Calculated properties

SnThNa₂Se₄ (#10) / HSE06 hybrid DFT / calculated lowest direct bandgap 1.73 eV / bandgap calculated with spin–orbit coupling (SOC) 1.53 eV / calculated direct band gap with SOC 1.72 eV
Sr2Fe2OS2F2 (I4/mmm) / HSE06 hybrid DFT / calculated lowest direct bandgap 3.05 eV